Calculated properties

B-doped wurtzite AlN with B on 8.33% of cation sites, +2% biaxially strained (0001) film, disorder represented by a single Al₄₄B₄N₄₈ SQS, concerted polarization flip through the flat-layered hexagonal structure | HSE06 on r2SCAN+rVV10 geometries | calculated band gap (at the transition state) 4.66 eV
α-cristobalite SiO2(101) with 4.9 single silanols per nm², reaction O-SiMe3* + OH → O-SiMe2(OH)* + Me (ligand's substitution by a radical; following O-H* + SiMe3(NMe2) → O-SiMe3* + HNMe2; the grafted Si is bonded to one O of the surface), 1.63 nm² cell | ωB97M-V//r2SCAN+rVV10 (remark: not checked against measurements) | adsorption energy before reaction (negative if bound) -0.23 eV | reaction energy (from the separated reactants to the separated products, at the best site found) -2.01 eV
gaseous MnMe(CO)4, name: tetracarbonyl(methyl)manganese | r2SCAN-D4//ωB97X-D3(BJ) (remark: not checked against measurements) | vertical ionization energy 8.69 eV | vertical electron affinity 1.91 eV | adiabatic electron affinity 2.33 eV | anion vertical detachment energy 2.59 eV
zinc-blende InP (space group F-43m), interstitial O, neutral, 1e20 defects/cm³ | HSE06 (partly with r2SCAN force constants) + T-matrix and Boltzmann transport (remark: the same calculation in r2SCAN missed its lab check; rough, as an atom is too loosely held to be harmonic) | lattice thermal conductivity at 300 K (free paths limited by boundaries to 20 nm) 3.97 W/(m K) | lattice thermal conductivity at 300 K (free paths limited by boundaries to 100 nm) 8.70 W/(m K) | lattice thermal conductivity at 300 K (free paths limited by boundaries to 1000 nm) 16.1 W/(m K)
amorphous In-Ga-Zn oxide (In:Ga:Zn = 1:1:2), O atom (bonded to 3 In; 3.86 Å from the defect) at interstitial H (charge +1; as a hydroxyl; nearest metals Zn at 2.3 Å, In at 2.5 Å, Zn at 2.6 Å, In at 2.7 Å and Zn at 3.2 Å) | DFT (r2SCAN) (remark: such values missed their lab check; a learned potential made the glass) | quadrupole coupling C_Q of ¹⁷O 5.38 MHz | field-gradient asymmetry η 0.21
TiSi₂ (space group Fddd, no. 70), V_Ti–C complex | r2SCAN+rVV10 on rescaled r2SCAN geometries (remark: not checked against measurements) | log10 of the vacancies per host atom needed to trap half of the C (100 °C) -8.9 | log10 of the vacancies per host atom needed to trap half of the C (400 °C) -5.2 | log10 of the vacancies per host atom needed to trap half of the C (800 °C) -3.5
Tl₂PdSe₂ (space group Pbam, no. 55), structure optimized with r2SCAN, axes chosen so that b > a > c | r2SCAN + spin-orbit coupling (remark: without dispersion, so weakly bound layers or chains may lie too far apart; its Fermi surface is small, so slight doping could change this greatly; it has a gap, or nearly one, in some functional, so may be no metal) | ballistic conductance per area (across the (111) plane) 0.0201 ×10¹⁵ S/m²
one Na atom on free-standing monolayer 1T-SnS2 with two S vacancies, one in each face and as close as they can be | rev-vdW-DF2 on r2SCAN+rVV10 geometries (remark: not checked against measurements) | barrier to pass through the sheet from where it lands 1.34 eV
amorphous mixed oxide of indium, gallium and zinc in the atomic proportions 1:3:6, In atom (bonded to 5 O; 3.35 Å from the defect) at an O vacancy holding one H (charge -1; as H on metal; the missing O was bonded to 1 In, 1 Ga and 1 Zn; nearest metals Ga at 2.1 Å, Zn at 2.3 Å, Zn at 3.1 Å, In at 3.4 Å and Zn at 3.5 Å) | DFT (r2SCAN) (remark: such values missed their lab check, which had only other elements; a learned potential made the glass; it may ionize in a larger cell; metals trap two of the electrons, and in HSE06 such forms are almost never as stable as charge +1) | quadrupole coupling C_Q of ¹¹⁵In 260 MHz | field-gradient asymmetry η 0.58
diamond cubic Si (space group Fd-3m), N on Si's site next to Zn on Si's site, charge 0, spin 1/2, about Cs symmetry, nucleus: Si with 3 Si at 2.33 to 2.36 Å and 1 Zn at 2.39 Å, 3.87 Å from the atom with the most spin | PBEsol on HSE06 geometries (remark: rough, as it's sensitive to the k-mesh; the isotropic part lacks core polarization) | isotropic ²⁹Si hyperfine coupling a 6.19 MHz | axial ²⁹Si hyperfine coupling b (A∥ = a + 2b) -1.44 MHz
clean Mo(110), ordered monolayer of the thiol C2H6S (R-SH → RS* + ½ H2, R = ethyl) | rev-vdW-DF2 (remark: not checked against measurements; a small difference, which magnifies errors) | reaction energy per added molecule (on going from 3.58 to 4.09 per nm², negative if favourable) -2.2 eV | reaction energy per added molecule (on going from 4.09 to 4.77 per nm², negative if favourable) -2.3 eV
hfac ligand loss on Rh(211) (RhO(hfac)* → RhO* + hfac*), hfac: hexafluoroacetylacetonate | optB88-vdW//rev-vdW-DF2 (remark: the same calculation in rev-vdW-DF2 missed its lab check; the barrier may be too low, as DFT didn't follow the whole path; the saddle is mainly another motion than the bond's breaking) | activation barrier from the adsorbed reactant 0.60 eV
LaCl₃(101̄0) surface, reaction La* + 3 Cl* + Hhfac(g) → La vacancy + LaCl2(hfac)(g) + HCl(g) at a top La atom (originally bonded to 8 Cl), A = 1.96 nm² per surface cell | rev-vdW-DF2//r2SCAN+rVV10 (remark: r2SCAN+rVV10 missed its lab check on which materials etch) | overall reaction energy per atom removed 3.95 eV
zinc-blende GaP, As_Ga defect, neutral defects at 1e20 cm⁻³ | PBEsol (partly with r2SCAN force constants) + T-matrix and Boltzmann transport (remark: the same calculation in r2SCAN missed its lab check; from a small supercell, whose images affect the defect strongly; the force constants are rough) | reduction of the lattice thermal conductivity at 300 K 72 % | added thermal resistivity at 300 K 27 m K/kW
polar orthorhombic (Pca21) ZrO2 with Al on 6.25% of the cation sites and compensating vacancies on 1.56% of the O sites, stress-free, one quasi-random Zr30Al2O63 cell, uniform polarization reversal with the polar and spacer layers swapping roles | HSE06 on r2SCAN+rVV10 geometries | calculated band gap (at the transition state) 5.13 eV
clean Ru(0001), H2 adsorbed on a full inhibitor layer of HCOOH (bound by HCOOH → CHO2* + ½ H2; 7.6 per nm²), slab cell with a surface area of 1.57 nm² | r2SCAN+rVV10 (remark: this method missed its lab check on layers' densities and losses) | molecular adsorption energy (negative if bound) -0.40 eV
slab model of the monoclinic HfO₂ (010) surface (P21/c, free-standing, 6 cation layers), adsorbate-free | r2SCAN+rVV10 (remark: not checked against measurements) | spacing between cation layers 1 and 2 (counted from the surface, mean of both faces) 2.380 Å | spacing between cation layers 2 and 3 (counted from the surface, mean of both faces) 2.642 Å | spacing between cation layers 3 and 4 (counted from the surface, mean of both faces) 2.571 Å
hydroxylated monoclinic ZrO2(-111), with 4.5 bridging OH per nm², C atom (in C9H17N2O3Zr; bonded to H, 2 C and Zr; C-C 1.39 to 1.41 Å, C-Zr 2.55 Å) of the adsorbed product of the step O-Zr(C5H5)(NMe2)2* + O3 → O-Zr(NMe2)2(C5H5O3)* (earlier: ZrCp(NMe2)3 binds at O-H and loses NMe2 as HNMe2), coverage 0.75 per nm² | HSE06 ΔSCF on r2SCAN+rVV10 geometries (remark: not checked against measurements; the product may have lower forms) | core-level C 1s binding-energy shift (relative to C bonded to H, 2 C and Zr in gaseous ZrCp(NMe2)3) -0.01 eV
one hydrogen atom introduced into the amorphous Ti₄₂Si₈N₅₀ structure, averaged over structural models, excluding tunneling | RPBE + harmonic transition-state theory on rescaled r2SCAN geometries and vibrations (remark: not checked against measurements; the glass itself settled at a site, which makes this unsure; for H in metallic glasses such barriers are mostly above the measured ones; a learned potential made the glass; may be off by several orders of magnitude) | log10 of the diffusivity in m²/s (25 °C) -34.5 | log10 of the diffusivity in m²/s (100 °C) -28.8 | log10 of the diffusivity in m²/s (400 °C) -18.7
interstitial N at the coincidence interface of Al3Sc(111) with two sheets of graphene, most stable site, one solute atom per 0.87 nm², matched at 3:16 surface cells, rotated by 30°, graphene strained by 1.8% and 1.8% | r2SCAN+rVV10 (remark: an idealized interface, with no sites tried inside the graphene) | shortest N-Al distance from the solute 2.00 Å | shortest N-Sc distance from the solute 2.12 Å | Bader charge of the N solute -2.64 e | Hirshfeld magnetic moment of the N solute 0.00 μB | Voronoi volume of the N solute 9.1 Å³
an extra W atom in amorphous TaC, relaxed from the largest voids, mean over sites | DFT (r2SCAN) (remark: this method missed its lab check; a learned potential made the glass; a lower path may be missing; the glass settled further at some sites; single hops understate the barrier to diffusion) | barrier of the easiest single hop 2.10 eV | solution energy at the easiest hop's saddle (against bulk W) 1.97 eV
the reaction CNH2* → NH2* + C* on Co/Si-terminated CoSi(100) | RPBE//rev-vdW-DF2 | activation barrier from the adsorbed reactant 1.62 eV
gas-phase dissociative ionization e⁻ + MgH(OiPr) → MgH⁺ + OiPr + 2 e⁻ | r2SCAN-D4//ωB97X-D3(BJ) (remark: not checked against measurements) | thermochemical threshold energy at 0 K 11.04 eV
surface reaction Co(TMEDA)Cl₂(ads) + AlCl₂(ads) → Co(TMEDA)Cl(ads) + AlCl₃(ads) on CoAl(110) with Al/Co termination, tmeda: tetramethylethylenediamine | optB88-vdW//rev-vdW-DF2 (remark: the same calculation in rev-vdW-DF2 missed its lab check; a lower minimum lies just before the saddle; only an estimate, as no saddle converged; the top lies below the separated reactants or products) | activation barrier from the separately adsorbed reactants -0.22 eV
gaseous AlMe(nBu), name: butyl(methyl)aluminium | ωB97M-V without VV10//ωB97X-D3(BJ) (remark: not checked against measurements) | mean static electronic polarizability 15.8 Å³
short-circuited Ru(0001)/Pca2_1-HfO₂(111)/Ru(0001) heterostructure, 6 cation layers thick, hcp Ru strained to match the film, abrupt interfaces, single domain, polarization relative to cubic fluorite | LDA on r2SCAN+rVV10 geometries (remark: not checked against measurements) | out-of-plane electric field in the film (negative if it opposes the polarization) 1.2 MV/cm
intermediate in the aqueous oxidation of the Si-Si bond of Si(OH)3-SiH3 (a cluster model of silicon) by H2O2 with H3O⁺, 3 further explicit waters, etchant at 1 mol/L, its parts already together, multistep oxidation; at this point: adduct | ωB97M-V/SMD//B3LYP-D4 | Si-Si Wiberg bond order (bond to the leaving group) 0.89 | intrinsic atomic orbital charge on the central Si 1.50 e | intrinsic atomic orbital charge on the leaving Si 0.31 e
an isolated pair of neutral He and La atoms, lowest electronic state found, spin-unrestricted | scalar-relativistic CCSD(T) (remark: unlike r2SCAN's) | net number of unpaired spins (0.1 Å apart) 3 | net number of unpaired spins (0.15 Å apart) 1 | net number of unpaired spins (0.2 Å apart) 1 | net number of unpaired spins (0.3 Å apart) 1 | net number of unpaired spins (0.5 Å apart) 1 | net number of unpaired spins (0.6 Å apart) 1
amorphous Ga-Zn-O with Ga:Zn = 5:1, O atom (bonded to 2 Ga and 1 Zn; 2.57 Å from the defect) at an O vacancy holding one H (charge +1; as H on metal; the missing O was bonded to 3 Ga; nearest metals Ga at 1.7 Å, Ga at 1.8 Å, Ga at 2.2 Å, Ga at 3.5 Å and Ga at 3.5 Å) | DFT (r2SCAN) (remark: not checked against measurements; a learned potential made the glass; without the cell's charged background, about 0.2 eV higher per unit of positive charge; with the core hole its sign may differ) | initial-state O 1s binding-energy shift (relative to its element's mean in the defect-free film) 0.45 eV | initial-state O 1s binding-energy shift (relative to the same atom without the defect) 0.35 eV
rutile MgF₂, Fe_Mg defect | r2SCAN with HSE06 band edges (remark: such peaks were too low in GaN; this method missed its lab check on levels) | emission peak if radiative (electron capture at charge +1) 3.38 eV
clean Cu(111), reaction Hf(NMe2)4 → Hf(NMe2)3* + NMe2* (Hf(NMe2)4 = tetrakis(dimethylamido)hafnium) at a full inhibitor layer of trichloro(propyl)silane (bound by Si(nPr)Cl3 → SiC3H7Cl2* + Cl*; 2.0 per nm²), at a gas pressure of 10 Pa, in a 1.48 nm² simulation cell | transition-state theory on r2SCAN+rVV10 (remark: not checked against measurements; the inhibitors move aside, over an unknown barrier; the product can fall back, so it assumes a further step that takes 1 s; with estimated vibrations) | log10 of the net rate per site in s⁻¹, ignoring competing reactions (150 °C) -13.0 | log10 of the net rate per site in s⁻¹, ignoring competing reactions (250 °C) -14.1 | log10 of the net rate per site in s⁻¹, ignoring competing reactions (350 °C) -14.8
otherwise H-passivated Si(110) surface, reaction SiH3* → SiH* + H2(g) (elimination from an adsorbed fragment; the group's H leaves with one of its own H atoms) at two bonded surface atoms (Ge-SiH3 and Ge-H), lateral cell area of 1.25 nm² | HSE06-D3(BJ)//r2SCAN+rVV10 (remark: not checked against measurements) | reaction energy (to the separated products) 2.06 eV | reaction energy (to the adsorbed products, before desorption) 1.96 eV | desorption energy of the gaseous product 0.10 eV